Computed values

[PBEsol] W2IrCu (Cmmm) (remark: without LO-TO splitting): highest phonon wavenumber at q = 0 (without LO–TO splitting) = 223 1/cm